Task: estimate the r2SCAN meta-GGA result for cubic Rh₇Si (space group Fm3̄m).
Answer: elastic stiffness constant C11 409 GPa, elastic stiffness constant C12 207 GPa and elastic stiffness constant C44 180 GPa

Task: estimate the r²SCAN+rVV10 result for triclinic (C₁₀H₆)(C₈H₄N₂) (space group P1̄).
Answer: elastic stiffness constant C11 14.4 GPa, elastic stiffness constant C12 9.9 GPa, elastic stiffness constant C13 11.8 GPa, elastic stiffness constant C22 25.1 GPa, elastic stiffness constant C23 18.4 GPa and elastic stiffness constant C33 24.8 GPa

Q: What does r2SCAN meta-GGA give for LaCu4Ga (space group F-43m)?
A: The elastic stiffness constant C11 is 135 GPa, the elastic stiffness constant C12 is 88.4 GPa and the elastic stiffness constant C44 is 40.4 GPa.

Q: What does r²SCAN+rVV10 give for BaGaAlSe4 (space group P4/nbm)?
A: The elastic stiffness constant C11 is 53.2 GPa, the elastic stiffness constant C12 is 18.1 GPa, the elastic stiffness constant C13 is 17.8 GPa, the elastic stiffness constant C33 is 85.9 GPa, the elastic stiffness constant C44 is 17.9 GPa and the elastic stiffness constant C66 is 14.4 GPa.

Q: What does r²SCAN+rVV10 give for α-dipotassium tetrabromozincate?
A: The elastic stiffness constant C44 is 6.6 GPa, the elastic stiffness constant C55 is 9.9 GPa, the elastic stiffness constant C66 is 1.2 GPa, the elastic stiffness constant C15 is -6.7 GPa, the elastic stiffness constant C25 is 0.9 GPa and the elastic stiffness constant C35 is 4.6 GPa.

Q: What does r2SCAN meta-GGA give for tetragonal Ga₈RhZr₂ (space group P4/mmm)?
A: The elastic stiffness constant C11 is 181 GPa, the elastic stiffness constant C12 is 66.7 GPa, the elastic stiffness constant C13 is 80.9 GPa, the elastic stiffness constant C33 is 195 GPa, the elastic stiffness constant C44 is 48.5 GPa and the elastic stiffness constant C66 is 38.0 GPa.

Task: estimate the r²SCAN+rVV10 result for LaY2ScS6 (space group R3).
Answer: elastic stiffness constant C11 112 GPa, elastic stiffness constant C12 66.9 GPa, elastic stiffness constant C13 52.3 GPa, elastic stiffness constant C33 91.5 GPa, elastic stiffness constant C44 29.7 GPa and elastic stiffness constant C14 -2.8 GPa

Task: estimate the r2SCAN meta-GGA result for tetragonal Ca₅Si₂Sb (space group I4/mcm).
Answer: elastic stiffness constant C11 94.7 GPa, elastic stiffness constant C12 22.4 GPa, elastic stiffness constant C13 24.6 GPa, elastic stiffness constant C33 66.3 GPa, elastic stiffness constant C44 36.1 GPa and elastic stiffness constant C66 39.8 GPa

Q: What does r²SCAN+rVV10 give for triclinic C₇H₇Cl₂NO₂S (space group P1̄)?
A: The elastic stiffness constant C44 is 9.4 GPa, the elastic stiffness constant C55 is 7.3 GPa, the elastic stiffness constant C66 is 5.6 GPa, the elastic stiffness constant C14 is -1.2 GPa, the elastic stiffness constant C15 is -1.5 GPa and the elastic stiffness constant C16 is 2.6 GPa.

Q: What does r2SCAN meta-GGA give for monoclinic Pt₅Pd₅V₂ (space group C2/m)?
A: The elastic stiffness constant C46 is -1.5 GPa.

Task: estimate the r2SCAN meta-GGA result for Rh2ZrAl (space group I4/mmm).
Answer: elastic stiffness constant C11 261 GPa, elastic stiffness constant C12 163 GPa, elastic stiffness constant C13 162 GPa, elastic stiffness constant C33 264 GPa, elastic stiffness constant C44 89.3 GPa and elastic stiffness constant C66 129 GPa

Task: estimate the r²SCAN+rVV10 result for orthorhombic Al₂Sr₅As₆ (space group Pbam).
Answer: elastic stiffness constant C44 33.4 GPa, elastic stiffness constant C55 33.6 GPa and elastic stiffness constant C66 33.1 GPa

Task: estimate the r²SCAN+rVV10 result for rhombohedral MnGeSe₃ (space group R3̄).
Answer: elastic stiffness constant C15 0.9 GPa

Task: estimate the r2SCAN meta-GGA result for cubic Al₇Pd₁₆Y₆ (space group Fm3̄m).
Answer: elastic stiffness constant C11 197 GPa, elastic stiffness constant C12 85.2 GPa and elastic stiffness constant C44 45.4 GPa

Task: estimate the r²SCAN+rVV10 result for orthorhombic InAuLa₂Te₅ (space group Cmc2₁).
Answer: elastic stiffness constant C44 19.0 GPa, elastic stiffness constant C55 18.3 GPa and elastic stiffness constant C66 25.1 GPa

Task: estimate the r2SCAN meta-GGA result for tetragonal GaCu₂LaSi (space group P4/nmm).
Answer: elastic stiffness constant C11 193 GPa, elastic stiffness constant C12 41.1 GPa, elastic stiffness constant C13 77.1 GPa, elastic stiffness constant C33 155 GPa, elastic stiffness constant C44 77.8 GPa and elastic stiffness constant C66 52.0 GPa

Q: What does r2SCAN meta-GGA give for cubic Ti₃AlN₄ (space group Pm3̄m)?
A: The elastic stiffness constant C11 is 558 GPa, the elastic stiffness constant C12 is 152 GPa and the elastic stiffness constant C44 is 198 GPa.

Q: What does r²SCAN+rVV10 give for triclinic SnAg₂BaTe₃S (space group P1)?
A: The elastic stiffness constant C24 is -4.4 GPa, the elastic stiffness constant C25 is 3.9 GPa, the elastic stiffness constant C26 is -0.5 GPa, the elastic stiffness constant C34 is -2.4 GPa, the elastic stiffness constant C35 is 3.2 GPa and the elastic stiffness constant C36 is 1.8 GPa.

Q: What does r2SCAN meta-GGA give for monoclinic Ga₂PtLa₂ (space group C2/m)?
A: The elastic stiffness constant C46 is 2.4 GPa.

Task: estimate the r2SCAN meta-GGA result for monoclinic Zr₂In₂MnS₆ (space group C2/m).
Answer: elastic stiffness constant C46 1.7 GPa

Q: What does r2SCAN meta-GGA give for trigonal TaHfCAs (space group P3̄m1)?
A: The elastic stiffness constant C11 is 351 GPa, the elastic stiffness constant C12 is 106 GPa, the elastic stiffness constant C13 is 143 GPa, the elastic stiffness constant C33 is 380 GPa, the elastic stiffness constant C44 is 180 GPa and the elastic stiffness constant C14 is -1.7 GPa.

Task: estimate the r2SCAN meta-GGA result for monoclinic Ga₂Co₄LaCa₂ (space group C2/m).
Answer: elastic stiffness constant C46 4.1 GPa

Task: estimate the r²SCAN+rVV10 result for La6Bi2As3Te (space group C2/m).
Answer: elastic stiffness constant C11 145 GPa, elastic stiffness constant C12 21.8 GPa, elastic stiffness constant C13 25.6 GPa, elastic stiffness constant C22 111 GPa, elastic stiffness constant C23 59.2 GPa and elastic stiffness constant C33 106 GPa

Task: estimate the r2SCAN meta-GGA result for monoclinic FeTi₂As (space group P2₁/m).
Answer: elastic stiffness constant C11 253 GPa, elastic stiffness constant C12 90.2 GPa, elastic stiffness constant C13 72.9 GPa, elastic stiffness constant C22 162 GPa, elastic stiffness constant C23 141 GPa and elastic stiffness constant C33 162 GPa

Q: What does r2SCAN meta-GGA give for jadeite (NaAlSi2O6) (space group C2/c)?
A: The elastic stiffness constant C46 is 13.0 GPa.

Q: What does r2SCAN meta-GGA give for orthorhombic SnGa₃In₁₂ (space group Pmmm)?
A: The elastic stiffness constant C11 is 60.2 GPa, the elastic stiffness constant C12 is 39.5 GPa, the elastic stiffness constant C13 is 36.7 GPa, the elastic stiffness constant C22 is 47.7 GPa, the elastic stiffness constant C23 is 40.6 GPa and the elastic stiffness constant C33 is 60.1 GPa.

Q: What does r2SCAN meta-GGA give for tetragonal ZnCo₄Zr₅ (space group P4/mmm)?
A: The elastic stiffness constant C11 is 213 GPa, the elastic stiffness constant C12 is 84.6 GPa, the elastic stiffness constant C13 is 92.1 GPa, the elastic stiffness constant C33 is 193 GPa, the elastic stiffness constant C44 is 66.2 GPa and the elastic stiffness constant C66 is 65.8 GPa.

Task: estimate the r2SCAN meta-GGA result for rhombohedral Fe₇V₆ (space group R3̄m).
Answer: elastic stiffness constant C11 302 GPa, elastic stiffness constant C12 95.5 GPa, elastic stiffness constant C13 74.7 GPa, elastic stiffness constant C33 308 GPa, elastic stiffness constant C44 69.5 GPa and elastic stiffness constant C14 18.7 GPa

Task: estimate the r2SCAN meta-GGA result for cubic ZnCuSc₂ (space group Fm3̄m).
Answer: elastic stiffness constant C11 129 GPa, elastic stiffness constant C12 68.8 GPa and elastic stiffness constant C44 63.0 GPa

Task: estimate the r2SCAN meta-GGA result for monoclinic Fe₂BaS₃ (space group Pm).
Answer: elastic stiffness constant C44 22.3 GPa, elastic stiffness constant C55 14.8 GPa, elastic stiffness constant C66 21.8 GPa, elastic stiffness constant C15 5.0 GPa, elastic stiffness constant C25 2.6 GPa and elastic stiffness constant C35 4.6 GPa

Q: What does r²SCAN+rVV10 give for monoclinic SnLa₄PS₂ (space group P2/m)?
A: The elastic stiffness constant C44 is 56.3 GPa, the elastic stiffness constant C55 is 55.2 GPa, the elastic stiffness constant C66 is 43.0 GPa, the elastic stiffness constant C15 is -22.3 GPa, the elastic stiffness constant C25 is 18.6 GPa and the elastic stiffness constant C35 is 1.5 GPa.

Q: What does r2SCAN meta-GGA give for orthorhombic SnPd₂Si (space group Pmn2₁)?
A: The elastic stiffness constant C44 is 76.1 GPa, the elastic stiffness constant C55 is 72.5 GPa and the elastic stiffness constant C66 is 72.5 GPa.